Simulation summary

BiAu7 (space group Fm-3m), neutral gold vacancy (next to 10 Au and 2 Bi), 32-atom cell by r²SCAN+rVV10 -> density of states within about 0.4 eV of the Fermi energy 0.325 states/eV per atom
AlGaCuHf (space group Pmmm) by HSEsol -> density of states within about 0.4 eV of the Fermi energy 0.263 states/eV per atom